Simulation summary

LaGaBi2O6 (lanthanum gallium bismuth oxide) (R3, #146) | MACE-MPA-0+D3(BJ) (machine-learned potential) (remark: without LO-TO splitting) | highest Γ-point phonon frequency 573 1/cm
ordered Ge0.5Si0.5C (P3m1, #156), (0001)-plane biaxial strain: +2%, cell clamped out of plane | PBEsol (remark: without LO-TO splitting) | highest Γ-point phonon frequency 832 1/cm
GaYN2 (gallium yttrium nitride) (P3m1, #156) | PBEsol (remark: without LO-TO splitting) | highest Γ-point phonon frequency 629 1/cm
BiSb3S6 (R3m, #160) | PBE+D3 (remark: without LO-TO splitting) | highest Γ-point phonon frequency 278 1/cm